When a free-standing (101) film of 6 cation layers cut from polar orthorhombic (Pca21) ZrO2 (polar axis c, bare) is calculated with one-shot HSE06 on r²SCAN+rVV10 orbitals and geometries (remark: not checked against measurements; it may have no barrier to the lower form; only metastable; the k-mesh can miss a band edge), the E<sub>vac</sub> − E<sub>CBM</sub>(bulk) at the positive polar face is 0.97 eV and the electron affinity χ of the negatively poled surface, referenced to the bulk conduction band minimum is 2.45 eV.

When a nonpolar o-phase (Pbcn) HfO<sub>2</sub> (111) film with 5 layers of metal ions and vacuum on both sides (planes indexed in a 4.9 × 5.7 × 5.2 Å lattice, strained by +3% along both in-plane axes, bare surfaces) is calculated with r²SCAN+rVV10 (remark: not checked against measurements; the k-mesh can miss a band edge), the EA (bulk band edge, mean of both faces) is 2.53 eV.